Computed values

A neutral Zn vacancy (site 1 of 4) in trigonal MgCdZn4O6 (P3m1, #156) (calculated in a cell of 36 atoms) was studied in PBE+D3 (remark: doubtful: the moment doesn't fit the electron count, so bands are partly filled on this k-mesh), where its M_tot per cell equals 1.788 μB and its maximum local spin moment equals 0.379 μB.
Within GGA-PBE, hexagonal FePtNi2 (P-6m2, #187) is found to have a theoretical bandgap energy of 0.0 eV.
Within HSE06@PBE, tetragonal Na2BrF(110) (P4/mmm, #123) (slab thickness = 14.0 Å) is found to have a theoretical bandgap energy of 5.9 eV.
Within GGA-PBEsol, monoclinic ordered In0.5Ga0.5AlO3 (Cm, #8) is found to have an electron effective mass of 0.29 m_e.
monoclinic Si5C3Ge2 (C2, #5) was studied in PET-MAD-S 1.6 (machine-learned potential), where its cell volume per atom equals 14 Å3/atom.
Within r²SCAN, the (100) surface of PtPdSi2 (Pmn21) (3.6 Å film) is found to have a WF of 5.0 eV.
Within LDA, Mo4S5Te2Se (Pm) is found to have an enthalpy of formation of -0.8 eV atom⁻¹.
Within PBEsol+D3(BJ), rhombohedral Al2NP (R3m, #160) is found to have a theoretical bandgap energy of 0.0 eV.